DFT results

We ran DFT (r2SCAN) on a ZrGa/ZnS(001) stack and found that its interfacial energy per unit area (γ_int) is -0.55 J/m^2.

We ran r2SCAN+rVV10 with HSE06 band edges on monoclinic ZrSe3(001) covered by cubic Ta(110) (remark: this method failed a lab check: a barrier's change between two metals on one substrate) and found that its electron injection barrier is 0.04 eV and its hole injection barrier is 0.91 eV.

When the K(110)/BaO(001) (rock salt type) interface is calculated with r2SCAN+rVV10 (remark: this method failed a lab check: a work of adhesion's change between two substrates), the work of separation W_sep is 0.21 J/m^2, the work of adhesion (lesser of the work of separation and twice the metal surface energy) is 0.21 J/m^2 and the contact angle is 55 degrees.

We ran r2SCAN+rVV10 on ML α-In2Se3 (tetrahedral In down)/TaSe2 and found that its W_ad (unrelaxed) is 0.245 J/m^2, its equilibrium interlayer distance d_eq is 3.43 Å, its contact work function is 5.612 eV and its vacuum-level shift ΔE_vac upon sheet adsorption is 1.011 eV.